Simulation summary

r2SCAN run on Ta11TcGe24 [Pmmm] finished: total magnetic moment per atom = 0.00 μB/atom
r2SCAN run on PbSnP2S6 [P2_1] finished: total magnetic moment per atom = 0.00 μB/atom
r2SCAN run on Ba2ThO4 [Pbam] finished: K_0 = 93 GPa
evGW0 run on BiSbO2S [P21/m] finished: calculated energy gap = 2.46 eV
r2SCAN run on fluorite-type LuH2 [Fm-3m] finished: mass density = 9.45 g/cm3, cohesive energy of the solid = 3.76 eV/atom, Fermi-level density of states = 0.182 per eV per atom [expt.: density = 9.22 g/cm³ (fluorite)]
r²SCAN+rVV10 run on Mo7Tc2Pb [Cmcm] finished: mass density = 10.78 g/cm3, energy relative to competing phases = 55 meV per atom, cohesive energy of the solid = 5.79 eV/atom, Fermi-level density of states = 0.58 per eV per atom
HSE06 run on CaNb2O4 [Pbcm] finished: calculated energy gap = 2.09 eV
HSE06 run on SrBiO3 [P21/c] finished: calculated minimum direct band gap = 2.02 eV
rev-vdW-DF2 run on Ge2TeI2 [R-3m] finished: calculated energy gap = 1.21 eV
r²SCAN, against HSE06's band edges run on YCu2ScTeSe3 [Pm], interstitial H finished: defect donor level below the conduction band edge = 1.11 eV, acceptor ionization energy ΔE_A from the valence band edge = 0.18 eV, depth of the defect's deepest level from the nearer band edge = 0.18 eV, formation energy of interstitial H⁺ with the Fermi level at the valence band maximum = 1.48 eV
r2SCAN run on Li5Ta6Se12 [Cm] finished: mass density = 7.62 g/cm3, energy relative to competing phases = 66 meV per atom, cohesive energy of the solid = 4.81 eV/atom, Fermi-level density of states = 0.23 per eV per atom
r2SCAN run on CoGeSb [P21/c], (021) surface finished: E_surf = 0.90 J m-2
RPBE run on (131) Ta5B6 surface [Cmmm] finished: RPBE-calculated adsorption energy E_ads for CO = -1.38 eV
r²SCAN+rVV10 run on LaScSe3 [Pnma] finished: E_form = -2.19 eV/atom
r²SCAN+U run on CuTiO3 [P-1] finished: K_0 = 128 GPa
HSE06 run on LiScHf3Te4Se4 [P3m1] finished: calculated energy gap = 0.62 eV
HSE06 run on La4Pd2ThTe8 [P2_1] finished: calculated energy gap = 1.47 eV
r2SCAN run on Se3O4 [P3_121] finished: E_form = -0.52 eV/atom
r2SCAN run on ordered Mg0.2Zn0.8S [I-4m2] finished: E_form = -1.11 eV/atom
r2SCAN run on V5W3Re10Al2 [I4/mmm], (100) surface finished: E_surf = 3.34 J m-2
r2SCAN run on BaNb2CO3 [I4/mmm] finished: calculated energy gap = 0.00 eV
r²SCANh run on Y4Bi4AuRhSn6O28 [P1] finished: total magnetic moment per atom = 0.00 μB/atom
HSE06 run on chalcostibite-type CuSbSe2 finished: calculated energy gap = 0.66 eV [expt.: optical gap = 1.05 eV]
r²SCAN+rVV10 run on (210) InBH4 surface [F-43m] finished: E_vac − E_CBM (semilocal DFT) = 2.38 eV, ionization potential (semilocal DFT) = 5.58 eV